Calculated properties

V_C near SiO2/4H-SiC on the polar (0001) and (000-1) faces, 1.3 Å beneath the SiO2-covered (0001) Si face of 4H-SiC, interface 1, site coordinated to 4 Si | HSE06 hybrid DFT (remark: one site in one model; the defect moves or rebonds away from this site; includes a wider rearrangement of the stack; this method missed its lab check) | transition level above valence band of 4H-SiC (+1/0): 1.55 eV | transition level below conduction band of 4H-SiC (+1/0): 1.58 eV | transition level above valence band of amorphous SiO2 (+1/0): 3.72 eV | transition level below conduction band of amorphous SiO2 (+1/0): 3.75 eV
interstitial H near the interface of Al2O3 on 4H-SiC(0001), 2.5 Å into the 4H-SiC from interface 1, the Si face, (0001), of 4H-SiC against Al2O3, bonded to 1 C + 1 Si at charge +1, bonded to 3 Si at charge -1 | HSE06 hybrid DFT (remark: one site in one model; its depth differs with its charge; this method missed its lab check) | transition level above valence band of 4H-SiC (+1/-1): 2.03 eV | transition level below conduction band of 4H-SiC (+1/-1): 1.11 eV | transition level above valence band of amorphous Al2O3 (+1/-1): 3.59 eV | transition level below conduction band of amorphous Al2O3 (+1/-1): 1.85 eV